Task: estimate the DFT-PBEsol result for a film, in (100) orientation, of Ca1 Ni1 P2 Pd1 (t ≈ 8 Å, outermost Ca atoms replaced with La).
Answer: density of states within about 0.2 eV of the Fermi level 0.386 states/eV per atom

Q: What does DFT-PBEsol give for a film, in (010) orientation, of O1 Zr2 (t ≈ 8 Å, outermost Zr atoms replaced with Ti)?
A: The density of states within about 0.2 eV of the Fermi level is 0.734 states/eV per atom, the spin polarisation near the Fermi level is 29.25 % and the largest spin moment on one atom is 0.785 μB.

Task: estimate the hybrid DFT (HSE06) result for the (010) surface of TiV4Cr (C2/m) (4.1 Å film).
Answer: density of states within about 0.2 eV of the Fermi level 1.001 states/eV per atom

Task: estimate the HSEsol result for the Cr1 Mo4 Ta3(110) surface (P4/mmm, no. 123) (4.5-Å-thick slab).
Answer: density of states within about 0.2 eV of the Fermi level 0.894 states/eV per atom

Q: What does DFT-PBEsol give for the Al1 W1(001) surface (P4/nmm, no. 129) (11.6-Å-thick slab)?
A: The density of states within about 0.2 eV of the Fermi level is 0.211 states/eV per atom.

Task: estimate the hybrid DFT (HSE06) result for the Ni3 Rh1(100) surface (I4/mmm, no. 139) (3.5-Å-thick slab) (remark: doubtful: the cells may be in different spin or electronic states, so their differences needn't come from the stated change).
Answer: density of states within about 0.2 eV of the Fermi level 0.392 states/eV per atom, spin polarisation near the Fermi level -33.47 % and largest spin moment on one atom 1.208 μB

Task: estimate the DFT (r2SCAN) result for a film, in (110) orientation, of Cd1 Li2 Sb1 (t ≈ 7 Å, outermost Cd atoms replaced with Tl).
Answer: density of states within about 0.2 eV of the Fermi level 0.104 states/eV per atom

Q: What does MS-B86bl give for the (10-10) surface of Sc2Zn3Al (P63/mmc) (9.1 Å film)?
A: The density of states within about 0.2 eV of the Fermi level is 0.899 states/eV per atom.

Task: estimate the HISS result for a film, in (110) orientation, of Cu1 La1 Rh1 Y1 (t ≈ 10 Å, outermost La atoms replaced with Sc) (remark: doubtful).
Answer: density of states within about 0.2 eV of the Fermi level 0.690 states/eV per atom

Q: What does DFT (r2SCAN) give for the (10-10) surface of CaMgPt2Al2 (P-3m1) (11.4 Å film) (remark: doubtful)?
A: The density of states within about 0.2 eV of the Fermi level is 0.470 states/eV per atom.

Task: estimate the r2SCAN+rVV10 result for the Bi2 Co1 Hf4(101) surface (I4/mcm, no. 140) (11.5-Å-thick slab).
Answer: density of states within about 0.2 eV of the Fermi level 0.757 states/eV per atom

Task: estimate the hybrid DFT (HSE06) result for a film, in (010) orientation, of Ge1 Mn2 Rh3 (film thickness ~13 Å, plane indexed on the ordered lattice, Fe replacing the outermost Mn atoms).
Answer: density of states within about 0.2 eV of the Fermi level 0.200 states/eV per atom, spin polarisation near the Fermi level 25.41 % and largest spin moment on one atom 4.186 μB

Task: estimate the DFT (LDA) result for the (100) surface of TaB (Cmcm) (9.8 Å film).
Answer: density of states within about 0.2 eV of the Fermi level 0.520 states/eV per atom

Task: estimate the hybrid DFT (HSE06) result for the Ag1 Cu7(110) surface (P4/mmm, no. 123) (7.4-Å-thick slab) (remark: doubtful).
Answer: density of states within about 0.2 eV of the Fermi level 0.326 states/eV per atom

Q: What does optB88-vdW give for Sc2Pt4AlGe (Amm2)?
A: The density of states within about 0.2 eV of the Fermi level is 0.291 states/eV per atom.

Task: estimate the DFT (r2SCAN) result for a film, in (11-20) orientation, of Co1 Fe6 (~10 Å slab cut parallel to {321} of the cubic parent structure, with Ru occupying the outermost Fe sites).
Answer: density of states within about 0.2 eV of the Fermi level 0.604 states/eV per atom, spin polarisation near the Fermi level -33.84 % and largest spin moment on one atom 3.071 μB